DFT results

compound & case & theory & remark & energy barrier for the back reaction from the adsorbed product complex [eV] \\
\hline
(2×1)-reconstructed Si(100) surface with each dimer atom capped by a single Cl & etch step (*Si)2(*SiCl)SiCl + NH3(g) → (*Si)2(*SiCl)Si(NH2) + HCl(g) (NH3 replacing Cl), 1.18 nm² supercell & HSE06-D3(BJ)//r²SCAN+rVV10 with a ωB97M-V cluster correction & r2SCAN+rVV10 missed its lab check on barriers; a higher saddle may lie on the way; the saddle covers only a later part of the step; the saddle covers only part of the step & 0.26 \\